Q: What does r2SCAN give for monoclinic Bi2MgPdO6 (P2_1/c)?
A: The formation energy per atom is -1.4 eV/atom.

Task: estimate the r2SCAN result for orthorhombic Zr2GaP (Cmcm).
Answer: imaginary part of the interband dielectric function at 3 eV 12 and imaginary part of the interband dielectric function at 5 eV 11

Experiment gives Ag2O (Pn-3m) an electron mass of 0.7 m_e.
Task: estimate the r2SCAN result for orthorhombic Ag2O (Ibam).
Answer: electron mass parallel to the c-axis 0.66 m_e, electron m* (∥ a) 0.97 m_e and b-axis electron effective mass 0.99 m_e

Task: estimate the r2SCAN result for monoclinic La2Fe2C2N (C2/m).
Answer: formation energy per atom -0.4 eV/atom

Q: What does r2SCAN+rVV10 shifted to the HSE06 gap give for C10H23NO4 (P-1)?
A: The 589 nm refractive index along an indicatrix axis inclined at 15° to b is 1.55, the refractive index n at 29° from [100] (λ = 589 nm) is 1.70 and the refractive index at 37° from [001] at a wavelength of 589 nm is 1.72.

Task: estimate the r2SCAN result for orthorhombic LaHfO2N (I2_12_12_1).
Answer: m_h* (∥ a) 0.74 m_e, b-axis hole effective mass 1.4 m_e and m*_h,∥c 5.5 m_e

Q: What does r2SCAN+U+rVV10 give for Tl3MnIn3Cl8 (R-3m)?
A: The ⟨q_Bader⟩(Tl) is 0.73 e, the ⟨q_Bader⟩(Mn) is 1.46 e, the ⟨q_Bader⟩(In) is 0.79 e and the ⟨q_Bader⟩(Cl) is -0.75 e.

Q: What does r2SCAN+rVV10 give for monoclinic LaAlSe3 (C2/m)?
A: The incompressibility is 56 GPa.